Calculated properties

SiHCl3 adsorbate on PtSi(011) with Si termination, indexed with axes b < a < c by detailed balance with unit sticking on optB88-vdW//rev-vdW-DF2 (remark: the same calculation in rev-vdW-DF2 missed its lab check on binding energies) → log10(k_des/s⁻¹) at 200 °C 11.3, log10(k_des/s⁻¹) at 300 °C 12.0, log10(k_des/s⁻¹) at 400 °C 12.5
adsorbed NH3 on silicon-terminated MoSi2(10-11) (hexagonal polymorph) by detailed balance with unit sticking on rev-vdW-DF2 (remark: this method missed its lab check on binding energies) → log10(k_des/s⁻¹) at 200 °C 7.0, log10(k_des/s⁻¹) at 300 °C 8.5, log10(k_des/s⁻¹) at 400 °C 9.5
CH3CH(CH3)OH_ads on iridium (111) by detailed balance with unit sticking on rev-vdW-DF2 (remark: this method missed its lab check on binding energies) → log10(k_des/s⁻¹) at 200 °C 8.1, log10(k_des/s⁻¹) at 300 °C 9.6, log10(k_des/s⁻¹) at 400 °C 10.5
Si(CH3)3(N(C(CH3)(NCH3))(CH3)) adsorbed on Cu(111) by detailed balance with unit sticking on rev-vdW-DF2 (remark: this method missed its lab check on binding energies) → log10(k_des/s⁻¹) at 200 °C 9.5, log10(k_des/s⁻¹) at 300 °C 11.2, log10(k_des/s⁻¹) at 400 °C 12.3